Calculated properties

crystal	space group	system	theory	remark	net spin moment (charge -3) [μB]
monoclinic HfO2	P21/c	Mg on Hf's site next to interstitial F	HSE06	Mg_Hf–F_i can rearrange into a lower defect	0